{"compound": "bilayer of BiTeCl (Te-Bi-Cl from the bottom) midway between AbC AbC and AbC BcA stacking", "system": "stacking written from the bottom layer up, anion sites capitalized", "method": "rev-vdW-DF2", "remark": "not checked against measurements", "electrostatic potential step (vacuum above minus below) [mV]": -1952.1}
{"compound": "F-precovered Mo(321) (10.8 F per nm²) with adsorbed SiH3SiH2", "system": "slab area 1.11 × 10⁻¹⁴ cm² per cell", "method": "optB88-vdW//rev-vdW-DF2", "remark": "the same calculation in rev-vdW-DF2 missed its lab check on clean surfaces; an adsorbed state may be short-lived; an adsorbate has partly split", "change in adsorption energy from the clean surface (positive if weaker) [eV]": 2.31}
{"compound": "bare, unpassivated (110) GaAs", "system": "C atom (bonded to 3 H and N; one of 8 alike) of intact adsorbed Zr(NMe2)4, adsorbate coverage of 0.74 per nm²", "method": "HSE06 ΔSCF on r2SCAN+rVV10 geometries", "remark": "not checked against measurements", "core-level C 1s binding-energy shift (relative to C bonded to 3 H and N in gaseous Zr(NMe2)4, a mean over 8 such atoms) [eV]": 0.14}
{"compound": "(B, F) co-doped anatase TiO2 (1 B_Ti + 1 F_O in 16 f.u.)", "system": "minimum-energy configuration among those examined, symmetry P1, at zero applied stress", "method": "r2SCAN+rVV10", "remark": "not checked against measurements", "mean bond length of Ti [Å]": 1.940, "effective coordination number of Ti": 5.8, "mean bond length of B [Å]": 1.379, "effective coordination number of B": 3}